When the (001) surface of Ba3Sr (Cmcm) (10.3 Å film) is calculated with DFT-PBEsol, the surface energy per unit area is 0.37 J/m2.

When ordered Sn0.5Ge0.5Se0.5Te0.5 (R3m) is calculated with DFT-HSE06, the calculated bandgap is 0.41 eV.

We ran PBEsol+D3(BJ) on AgIn3 (P-6m2) and found that its density of states within about 0.2 eV of the Fermi energy is 0.439 states/eV per atom and its mean Fermi velocity ⟨v_F⟩ is 10.21 10⁵ m/s.

We ran DFT (LDA) on platinum incorporated on the nickel sublattice (next to 11 Ni and 1 P) in Ni8P (I4/mmm) (substituted fraction x = 1/24) (remark: doubtful: it includes the strain energy of another functional's geometry) and found that its ΔE_sub is 0.08 eV.

When AgBSe2(1 1 0) (I-42d) (10.0 Å thick layer) is calculated with TM, the calculated bandgap is 1.75 eV.

We ran DFT-r2SCAN on Ag2GeS2Te (Imm2) and found that its direction-averaged hole mass m_h (harmonic mean) is 0.190 m_e.

We ran BEEF-vdW on V2ZnN(10-10) (P63/mmc) (12.4 Å thick layer) (remark: doubtful: it includes the strain energy of another functional's geometry) and found that its surface energy per unit area is 2.41 J/m2.

We ran r²SCAN+rVV10 on Fe substituting for Cr in CrMnAl (I4mm) (1 in 9) and found that its ΔE_sub is 0.30 eV.

When lead incorporated on the antimony sublattice (site 2 of 4) in a sheet of ordered Sb2Se1.5Te1.5 (substituted fraction x = 1/8) is calculated with DFT (LDA) (remark: doubtful), the E_vac − E_F is 5.51 eV.

When MoRu2Ni2(1 1 0) (I4mm) (3.7 Å thick layer) is calculated with HISS, the calculated bandgap is 0.00 eV.

When vanadium incorporated on the hafnium sublattice in HfSnPt2Se8 (P2/m) (substituted fraction x = 1/4) is calculated with DD-r²SCANH (remark: doubtful), the M_tot per cell is 1 μB.

We ran DFT-HSE06 on YCuO3(1 0 0) (Pnma) (9.3 Å thick layer) and found that its calculated bandgap is 1.71 eV.